Simulation summary

With HSE06, we obtain for CrPt10W (I4/mmm, tetragonal) (remark: doubtful) an energy of mixing from CrPt5 and WPt5 in the P4/mmm structure of 6.025 meV/atom.